Crystal & Symmetry & Method & Remark & E_form [eV/atom] & measured \\
\hline
CdGeTeO6 & P312 & RPA@r²SCAN & - & -1.48 & - \\
monoclinic Cu2In & C2/c & WC & - & 0.08 & Cu2In (η, P63/mmc): formation enthalpy = -24 kJ/mol \\
Ta2NbWO6 & R3 & LDA & doubtful: it includes the strain energy of another functional's geometry & -2.35 & - \\
tetragonal LaZr2Ir2 & I4/mmm & WC & - & -0.74 & - \\
orthorhombic Pd4Sn & Cmmm & TM & - & -0.26 & - \\
rhombohedral Rb2InBiCl6 & R3 & r²SCAN & - & -1.59 & - \\
cubic LiNbOsPb & F-43m & SevenNet-l3i5+D3(BJ) (machine-learned potential) & - & 0.13 & - \\
orthorhombic VMoNbC3 & Imm2 & OFR2 & doubtful: it includes the strain energy of another functional's geometry & -0.40 & - \\
trigonal NaCu3Se2 & P-3m1 & HSE & - & -0.49 & - \\
rhombohedral InGa3TlSb5 & R3m & PET-OMat-S (machine-learned potential) & - & -0.06 & - \\
rhombohedral Hf2InC & R3m & r²SCAN-L & - & -0.76 & - \\
rhombohedral PbZn4S2Se3 & R3m & GGA-PBEsol & - & -0.60 & - \\